DFT results

We ran PBE on PbCdH4 [P4/mmm] (pressurized to 6 GPa) and found that its mean density of states in a window of roughly ±0.2 eV centred on E_F is 0.086 states/eV per atom. We ran r2SCAN on ruthenarsenite (RuAs) (ε_[001] = -3%, uniaxial) and found that its mean density of states in a window of roughly ±0.2 eV centred on E_F is 0.890 states/eV per atom, its strain energy per atom is 6.111 meV per atom and its tension-positive uniaxial stress is -2.794 GPa. When Sr3Ru2SnO9 [Cmmm] (-0.75% biaxial strain in the (001) plane) is calculated with PBEsol, the mean density of states in a window of roughly ±0.4 eV centred on E_F is 0.349 states/eV per atom, the spin polarisation in the vicinity of the Fermi level is -11.38 % and the maximum spin magnetic moment on a single atom is 1.336 μB. When ordered Mg0.25Cd0.25Zn0.5O [R3m] (+2.25% biaxial strain in (11-20), no Poisson relaxation) is calculated with PBEsol, the strain energy per atom is 10.14 meV per atom and the average in-plane stress (tensile positive) is 6.048 GPa.